CCSD(T)//PBE0-D3(BJ) predicts that the gas-phase reaction AlCl(NH2)2 → Al(NH2)2 + Cl (remark: not checked against measurements) has a bond dissociation enthalpy at 298 K of 505.9 kJ/mol.

r²SCAN+rVV10 gives the reaction [C5H14NSi]* + HfCp(NMe2)3 → NMe2* + [C5H14NSi]Hf(C5H5)(NMe2)2* (HfCp(NMe2)3 = (cyclopentadienyl)tris(dimethylamido)hafnium) at a full inhibitor layer of (dimethylamino)trimethylsilane (bound by SiMe3(NMe2) → SiC5H14N* + ½ H2; 2.0 per nm²) on bare tungsten(110) (1.48 nm² cell) (remark: not checked against measurements; from a constrained structure, not a true saddle) an E$_{TS}$ − E(separated reactants) of 2.50 eV and an E$_{TS}$ − E$_{IS}$, with the adsorbed state as initial state (IS) of 3.18 eV.

PBE0-D4//rev-vdW-DF2 gives the sublimation In(C4H7)3(s) → In(C4H7)3(g) (C4H7 has SMILES C=C([CH2-])C) (chain structure, space group P21/c, 4 formula units per primitive cell) (remark: the same calculation in rev-vdW-DF2 missed its lab check on differences between like compounds) a sublimation energy at 0 K without ZPE of 140.4 kJ/mol, an enthalpy of sublimation at 298 K, estimated as the static sublimation energy minus 2RT of 135.4 kJ/mol and a static sublimation energy (D4 dispersion term only) of 96.1 kJ/mol.

r²SCAN on r²SCAN+rVV10 geometries gives one HF molecule in OSG network (SiCOH) of composition Si$_{32}$C$_{16}$O$_{48}$H$_{32}$ whose bridging units are 25% CH$_{2}$ (at one cell's bottleneck, centred 2.26 Å from the nearest atom of the undisturbed glass, closest contact H to H 1.99 Å) (remark: not checked against measurements; the glass is a bond-switching model) a gas permeation barrier, taken as the maximum insertion energy along the easiest path through the glass with respect to the free gas of -0.18 eV and an activation energy for diffusion, from the most stable site to the top of the easiest path through the glass of 0.34 eV.

r²SCAN+rVV10//rev-vdW-DF2 gives TiI4 adsorbed on the N/Ti-terminated TiN(100) surface (remark: the same calculation in rev-vdW-DF2 missed its lab check on binding energies; an adsorbed state has a lower form, perhaps behind a barrier) a harmonic ΔG$_{ads}$ at 200 °C, 10 Pa of -1.28 eV, a harmonic ΔG$_{ads}$ at 300 °C, 10 Pa of -1.02 eV and a harmonic ΔG$_{ads}$ at 400 °C, 10 Pa of -0.76 eV.

r²SCAN+rVV10 gives the reaction O-Hf(NEtMe)3* + H2O2 → O-Hf(NEtMe)2(OOH)* + HNEtMe (co-reactant's ligand exchange; following O-H* + Hf(NEtMe)4 → O-Hf(NEtMe)3* + HNEtMe; the grafted Hf is bonded to one O and one OH of the surface) on α-cristobalite SiO$_{2}$(101) with 4.9 Q3 silanols (single Si-OH) per nm² (1.63 nm² cell) a transition-state interatomic distance of the Hf–O bond made in the reaction of 2.34 Å, a transition-state interatomic distance of the H–O bond made in the reaction of 1.51 Å, a transition-state interatomic distance of the H–N bond made in the reaction of 1.41 Å, a R(O-H) in the transition-state geometry, shorter of the two bonds broken of 1.02 Å, a R(O-H) in the transition-state geometry, longer of the two bonds broken of 1.11 Å and a transition-state interatomic distance of the Hf–N bond broken in the reaction of 2.14 Å.

LAK on r²SCAN geometries gives a Zn atom (bonded to 4 O; to 5 O without the defect; 3.08 Å from the defect) at interstitial H (charge -1; as a hydroxyl; nearest metals In at 2.5 Å, In at 2.6 Å, Zn at 2.6 Å, Zn at 2.8 Å and In at 2.9 Å) in non-crystalline In–Ga–Zn oxide with [In]:[Ga]:[Zn] = 1:1:2 (remark: such values missed their lab check; a learned potential made the glass; metals trap two of the electrons, and in HSE06 such forms are almost never as stable as charge +1) a ⁶⁷Zn NMR quadrupolar coupling parameter C_Q of 14.1 MHz.

HSE06 on r²SCAN geometries gives an O atom (bonded to 1 In, 1 Ga and 1 Zn; 3.76 Å from the defect) at interstitial H (charge +1; as a hydroxyl; nearest metals Ga at 2.5 Å, Zn at 2.7 Å, In at 2.9 Å, Ga at 3.0 Å and In at 3.0 Å) in a-InGaZnO$_{4}$ at a low density of 5.24 g/cm³ (remark: such values missed their lab check; a learned potential made the glass) a ¹⁷O quadrupole coupling constant (C_Q) of 4.86 MHz.

PBE0-D3(BJ)//ωB97X-D3(BJ) predicts that the gas-phase dissociation CH2BrI → CH2Br + I (remark: not checked against measurements) has a bond dissociation energy (BDE) at 0 K of 2.11 eV.

RPBE on r²SCAN+rVV10 geometries predicts that one platinum atom on an unsupported, defect-free monolayer of 1H-WSe$_{2}$ (remark: not checked against measurements) has a cross-layer diffusion barrier starting at the landing site of 3.05 eV.

rev-vdW-DF2 predicts that CH$_{3}$OH/Mo$_{3}$Si(110) (Si-terminated) (remark: this method missed its lab check on binding energies) has a harmonic ΔG$_{ads}$ at 200 °C, 10 Pa of 0.48 eV, a harmonic ΔG$_{ads}$ at 300 °C, 10 Pa of 0.72 eV and a harmonic ΔG$_{ads}$ at 400 °C, 10 Pa of 0.95 eV.

r²SCAN+rVV10 gives (cyclopentadienyl)tris(dimethylamido)hafnium adsorbed on a full inhibitor layer of 1-hexyne (bound by BuCCH → C6H9* + ½ H2; 6.1 per nm²), less one molecule per cell, on bare copper(111) (1.48 nm² cell) (remark: not checked against measurements) an energy of molecular adsorption, with negative values meaning bound of -0.66 eV.